First-principles data

Within r²SCAN, orthorhombic Al<sub>3</sub>Cu<sub>2</sub>HfNiTi<sub>2</sub> (space group Amm2) is found to have a real permittivity ε′ at 633 nm of -0.71 and an ε″(633 nm) of 23.